DFT results

| Crystal | Symmetry | Case | Functional | Remark | Formation energy [eV] |
|---|---|---|---|---|---|
| Ga7As2Sb5 | Cm | neutral antimony vacancy (site 1 of 5), 42-site supercell, all Δμ = 0 relative to the elemental phases | MACE-MPA-0 (machine-learned potential) | doubtful: a label or description may not fit the structure that was computed | 2.03 |
| VRuCoNi | Pmmm | neutral cobalt antisite on the ruthenium site, 32-site supercell, all Δμ = 0 relative to the elemental phases | SevenNet-l3i5 (machine-learned potential) | - | -0.26 |